Computed values

Q: What does DFT-r2SCAN give for a Sr-for-Cs substitution in AgAuCs2Te2 (space group P-6m2) (site fraction 1/8)?
A: The ΔE_sub is 0.3 eV.